formula  space group  case  functional  result
monoclinic BeSiAsP(001) slab  Cc, monoclinic  terminated by half a plane of AsP over BeSi  r2SCAN meta-GGA  mean surface energy γ 1.39 J/m^2; energy of occupied surface states above the valence band maximum 0.18 eV; lowest empty surface level below the bottom of the conduction band 0.68 eV; mean tensile surface stress averaged over in-plane directions 1.6 N/m
Ca2NiO4  I4/mmm  (101) surface, ending in NiO over O and, on the other side, ending in O over Ca  r2SCAN meta-GGA  mean surface energy γ 1.17 J/m^2; mean tensile surface stress averaged over in-plane directions 0.4 N/m
monoclinic ordered GeSe$_{0.5}$S$_{1.5}$(40$\bar{1}$) slab  Cm, monoclinic  terminated by S over S and, on the other side, terminated by S over Se  r²SCAN+rVV10  mean surface energy γ 0.13 J/m^2; mean tensile surface stress averaged over in-plane directions 0.0 N/m
double perovskite LiLa$_2$IrO$_6$(001) slab  -  terminated by La$_2$O$_2$ over 2 O and, on the other side, terminated by 2 O over LiIr  r2SCAN meta-GGA  mean surface energy γ 1.45 J/m^2; mean tensile surface stress averaged over in-plane directions 1.4 N/m
orthorhombic silver magnesium indium fluoride Ag$_2$MgInF$_7$(013) slab  Imma, orthorhombic  terminated by 3 F over Ag$_3$In and, on the other side, terminated by 2 F over F  r2SCAN meta-GGA  mean surface energy γ 0.58 J/m^2; energy of occupied surface states above the valence band maximum 0.70 eV; mean tensile surface stress averaged over in-plane directions 0.7 N/m
tetragonal strontium manganese ruthenium arsenide SrMnRuAs$_2$(103) slab  I$\bar{4}$m2, tetragonal  terminated by Ru over As and, on the other side, terminated by Mn over As  r2SCAN meta-GGA  mean surface energy γ 0.80 J/m^2; mean tensile surface stress averaged over in-plane directions 0.3 N/m
Zr3Sb  I-4  (101) surface, ending in Zr over Zr and Sb and, on the other side, ending in Zr over Sb  r2SCAN meta-GGA  mean surface energy γ 1.62 J/m^2; mean tensile surface stress averaged over in-plane directions 1.0 N/m
orthorhombic CaCu$_5$Al$_7$ intermetallic  Imm2, orthorhombic  (110) surface, terminated by CaCu$_2$Al$_2$ over Al and, on the other side, terminated by Al over Al and Cu$_3$Al  r2SCAN meta-GGA  mean surface energy γ 1.38 J/m^2; mean tensile surface stress averaged over in-plane directions 0.9 N/m
SmAuSn  P63mc  (0001) surface, ending in Au over Sn and, on the other side, ending in Sm over Sn  r2SCAN meta-GGA  mean surface energy γ 1.34 J/m^2; mean tensile surface stress averaged over in-plane directions 0.7 N/m
tetragonal MnFe$_4$SiB$_2$(110) slab  I4/mcm, tetragonal  terminated by 2 Fe over Mn$_2$Si$_2$ and, on the other side, terminated by B over Fe$_4$B$_2$  r2SCAN meta-GGA  mean surface energy γ 2.44 J/m^2; mean tensile surface stress averaged over in-plane directions 3.3 N/m
cubic cesium europium trichloride(100) slab  -  terminated by CsCl over EuCl$_2$ and, on the other side, terminated by EuCl$_2$ over CsCl  r²SCAN+rVV10  mean surface energy γ 0.28 J/m^2; mean tensile surface stress averaged over in-plane directions 0.1 N/m
cubic cobalt cadmium nitride Co$_3$CdN(110) slab  Pm$\bar{3}$m, cubic  terminated by 2 Co over CoCdN and, on the other side, terminated by CoCdN over 2 Co  r2SCAN meta-GGA  mean surface energy γ 1.84 J/m^2; mean tensile surface stress averaged over in-plane directions 0.8 N/m
Hg4CdTeSe4  I-4m2  (101) surface, ending in Hg over Se and Cd and, on the other side, ending in Se over Hg and Se  r²SCAN+rVV10  mean surface energy γ 0.36 J/m^2; mean tensile surface stress averaged over in-plane directions 0.3 N/m
orthorhombic lanthanum nickel oxide LaNiO$_3$(010) slab  Pnma, orthorhombic  terminated by half a plane of O over Ni and, on the other side, terminated by half a plane of O over LaO  r2SCAN meta-GGA  mean surface energy γ 1.73 J/m^2; mean tensile surface stress averaged over in-plane directions 0.9 N/m
monoclinic cerium thulium sulfide Ce$_4$Tm$_{11}$S$_{22}$(001) slab  C2/m, monoclinic  terminated by S over S and Tm and, on the other side, terminated by S over S and 2 S  r2SCAN meta-GGA  mean surface energy γ 0.75 J/m^2; mean tensile surface stress averaged over in-plane directions 1.8 N/m
tetragonal copper manganese iron sulfide CuMnFeS$_4$(001) slab  P4$_1$22, tetragonal  terminated by Cu over S and, on the other side, terminated by S over MnFeS$_2$  r2SCAN meta-GGA  mean surface energy γ 0.49 J/m^2; mean tensile surface stress averaged over in-plane directions 1.2 N/m
cubic Cr$_3$Al intermetallic  Pm$\bar{3}$n, cubic  (110) surface, terminated by half a plane of Al over 2 Cr  r2SCAN meta-GGA  mean surface energy γ 2.00 J/m^2; mean tensile surface stress averaged over in-plane directions 1.2 N/m
tetragonal Y$_4$ScRh$_5$ intermetallic  P4/mmm, tetragonal  (100) surface, terminated by Rh (out of 5 Rh) over Y$_4$Sc and, on the other side, terminated by 4 Rh (out of 5 Rh) over Y$_4$Sc  r2SCAN meta-GGA  mean surface energy γ 1.87 J/m^2; mean tensile surface stress averaged over in-plane directions -0.8 N/m
orthorhombic Y$_5$Rh$_2$In$_4$ intermetallic  Pbam, orthorhombic  (010) surface, terminated by In over Y and, on the other side, terminated by Y over In  r2SCAN meta-GGA  mean surface energy γ 1.19 J/m^2; mean tensile surface stress averaged over in-plane directions 0.8 N/m
rhombohedral LaMg$_2$Al$_9$ intermetallic  R$\bar{3}$m, rhombohedral  (0001) surface, terminated by Mg over Al and, on the other side, terminated by 3 Al over LaAl$_2$  r2SCAN meta-GGA  mean surface energy γ 0.83 J/m^2; mean tensile surface stress averaged over in-plane directions 1.3 N/m
monoclinic AsTeSe$_4$(11$\bar{1}$) slab  C2/m, monoclinic  terminated by half a plane of Se over Se and AsTe and, on the other side, terminated by half a plane of Se over Se  r²SCAN+rVV10  mean surface energy γ 0.33 J/m^2; mean tensile surface stress averaged over in-plane directions -1.1 N/m
hexagonal ThRhSn intermetallic  P$\bar{6}$2m, hexagonal  (11$\bar{2}$1) surface, terminated by 2 Rh over 2 Th and, on the other side, terminated by RhSn over Th  r2SCAN meta-GGA  mean surface energy γ 1.20 J/m^2; mean tensile surface stress averaged over in-plane directions 1.8 N/m
Ba6PdCu  P-31c  (10-11) surface, ending in Ba over Ba, Ba and Pd and, on the other side, ending in Ba over Ba, Ba, Cu and Pd  r2SCAN meta-GGA  mean surface energy γ 0.42 J/m^2; mean tensile surface stress averaged over in-plane directions 0.2 N/m
Mg3BN3  P63/mmc  (10-11) surface, ending in half a plane of Mg over Mg and 2 N and, on the other side, ending in half a plane of Mg over N  r2SCAN meta-GGA  mean surface energy γ 1.39 J/m^2; mean tensile surface stress averaged over in-plane directions -0.2 N/m
cubic EuAl$_2$ intermetallic  Fd$\bar{3}$m, cubic  (110) surface, terminated by Al over EuAl and, on the other side, terminated by EuAl over Al  r2SCAN meta-GGA  mean surface energy γ 1.22 J/m^2; mean tensile surface stress averaged over in-plane directions 0.4 N/m
orthorhombic MoNi$_3$ intermetallic  Pmmn, orthorhombic  (010) surface, terminated by MoNi over 2 Ni and, on the other side, terminated by 2 Ni over MoNi  r2SCAN meta-GGA  mean surface energy γ 2.93 J/m^2; mean tensile surface stress averaged over in-plane directions 2.6 N/m
orthorhombic Fe$_3$Co intermetallic  Immm, orthorhombic  (011) surface, terminated by Fe over Fe and Co and, on the other side, terminated by Fe over Co  r2SCAN meta-GGA  mean surface energy γ 2.74 J/m^2; mean tensile surface stress averaged over in-plane directions 2.3 N/m
Ti2CO  R3m  (01-15) surface, ending in O over TiC and, on the other side, ending in Ti over TiC  r2SCAN meta-GGA  mean surface energy γ 1.87 J/m^2; mean tensile surface stress averaged over in-plane directions 3.9 N/m
tetragonal lanthanum gallium bismuth nitride La$_7$GaBi$_2$N$_2$(103) slab  I4/mmm, tetragonal  terminated by La over N, La, Bi, La and La and, on the other side, terminated by Bi over La, La, Ga and N  r²SCAN+rVV10  mean surface energy γ 1.06 J/m^2; mean tensile surface stress averaged over in-plane directions 1.0 N/m
orthorhombic ZrAuZnSn intermetallic  Pmmm, orthorhombic  (001) surface, terminated by ZrSn over AuZn and, on the other side, terminated by AuZn over ZrSn  r2SCAN meta-GGA  mean surface energy γ 1.17 J/m^2; mean tensile surface stress averaged over in-plane directions 2.0 N/m
monoclinic ordered Ge$_{0.3125}$Si$_{0.6875}$(100) slab  Cm, monoclinic  terminated by GeSi$_3$ over GeSi$_3$, GeSi$_3$, GeSi$_3$ and GeSi$_3$ and, on the other side, terminated by Ge$_2$Si$_2$ over GeSi$_3$ and Ge$_2$Si$_2$  r2SCAN meta-GGA  mean surface energy γ 1.34 J/m^2; lowest empty surface level below the bottom of the conduction band 0.55 eV; mean tensile surface stress averaged over in-plane directions 1.3 N/m
palladosilicide (dipalladium silicide)  -  (11$\bar{2}$1) surface, terminated by PdSi over 3 Pd and, on the other side, terminated by 2 Si over 2 Pd  r2SCAN meta-GGA  mean surface energy γ 1.46 J/m^2; mean tensile surface stress averaged over in-plane directions 1.9 N/m